First-principles data

[DFT-HSE06] Nb1 O10 V1 W2 (space group C2, #5) (remark: doubtful): calculated band gap = 1.39 eV
[DFT-HSE06] S1 Se3 Zn4 (11-20) surface (space group P3m1, #156), 3.9-Å-thick slab: calculated band gap = 3.85 eV
[HISS] O1 Si1 Y1 (space group R-3m, #166): calculated band gap = 1.34 eV
[HISS] K2 P1 Rb1 (110) surface (space group Fm-3m, #225), 11.2-Å-thick slab: calculated band gap = 0.84 eV
[r2SCAN+D4] Al2 O6 Sr3 (space group I4/mmm, #139): calculated band gap = 2.67 eV; vs lab value: Al2 O6 Sr3 (Pa-3): band gap = 6.3 eV
[r2SCAN+SOC] Au6 Bi1 In5 (space group R32, #155): calculated band gap = 0.00 eV
[OFR2] Au1 Co4 Ti1 (space group F-43m, #216) (remark: doubtful): calculated band gap = 0.00 eV
[DFT-HSE06] KNaZnSe2, (001) film, about 8 Å thick (on the ordered crystal's own axes): calculated band gap = 2.88 eV